First-principles data

r2SCAN+rVV10 predicts that an interstitial Mo atom in zinc-blende GaSb has a minimum Mo–Ga interatomic distance in charge state +1 of 2.59 angstrom and a minimum Mo–Ga interatomic distance in charge state 0 of 2.60 angstrom.